First-principles data

We ran DFT (LDA) on a neutral hydrogen interstitial defect in HfS2Te2Zr (space group Pm, #6) (cell size N_atoms = 24) and found that its density of states N(E) averaged over approximately EF ± 0.4 eV is 0.314 states/eV per atom. We ran DFT-PBE on a neutral hydrogen interstitial defect in W (space group Im-3m, #229) (32-atom supercell, referenced to the pure elements) (remark: doubtful: it includes the strain energy of another functional's geometry) and found that its energy of formation is 1.0 eV. When Mg2O3Zn(10-10) surface (space group P-3m1, #164) (7.7 Å slab) is calculated with DFT (LDA), the workfunction is 4.3 eV. We ran MS2 on monoclinic CoGe (space group C2/m, #12) and found that its density of states N(E) averaged over approximately EF ± 0.2 eV is 0.461 states/eV per atom. We ran PBE+D3(BJ) on ordered WSe1.5Te0.5 (space group Pmn21, #31) and found that its formation energy from the elements is -0.4 eV atom⁻¹. We ran DFT-PBEsol on In(001) surface (space group Im-3m, #229) (7.4 Å slab) (remark: doubtful: the k-mesh, or the interpolation on it, may be too coarse) and found that its density of states N(E) averaged over approximately EF ± 0.2 eV is 0.346 states/eV per atom. When a neutral zirconium-on-niobium antisite in HfNbS6Zr (space group P3m1, #156) (cell size N_atoms = 36) is calculated with DFT-PBEsol, the density of states N(E) averaged over approximately EF ± 0.4 eV is 0.235 states/eV per atom. We ran DFT-PBEsol on YCo4B (space group P6/mmm) and found that its formation energy from the elements is -0.3 eV atom⁻¹. When a neutral C vacancy in LaBC (space group I4mm) (24-atom cell) is calculated with optB88-vdW, the density of states N(E) averaged over approximately EF ± 0.4 eV is 0.390 states/eV per atom. We ran rSCAN on AgF2Li(100) surface (space group Pmn21, #31) (9.4 Å slab) (remark: doubtful: it includes the strain energy of another functional's geometry) and found that its surface energy σ is 0.4 J m-2. We ran HSE06@PBE on ordered Na0.5Li0.5Cl(11-20) surface (space group R-3m, #166) (11.3 Å slab) and found that its E_vac − E_VBM is 7.5 eV. When a neutral vacancy on the titanium sublattice (site 2 of 2) in N7Ti4Zr3 (space group C2/m, #12) (cell size N_atoms = 42) is calculated with DFT-r2SCAN, the density of states N(E) averaged over approximately EF ± 0.4 eV is 0.354 states/eV per atom. When Ca2IN(11-20) surface (space group R-3m, #166) (3.8 Å slab) is calculated with HSE06@PBE, the theoretical band gap is 2.3 eV. We ran DFT-PBEsol on Sr4Sb4Bi3P (space group I4mm) and found that its formation energy from the elements is -0.5 eV atom⁻¹. When vanadium substituting for tungsten (site 1 of 2) in gamma-O3W (on 1 of 8 sublattice sites) is calculated with DFT-PBEsol (remark: doubtful: the cells may differ in a second way, such as a distortion that only some of them made, so their differences needn't come from the stated change), the cell parameter a is 7.648 Å, the b-axis lattice constant is 7.453 Å, the unit-cell edge length c is 7.652 Å, the mean dopant-site bond length (CN = 6) is 1.900 Å and the atomic volume change ΔΩ/Ω0 is -0.576 %. We ran DFT-r2SCAN on ordered Sn0.125Si0.875C (space group Pm, #6) and found that its formation energy from the elements is -0.2 eV atom⁻¹.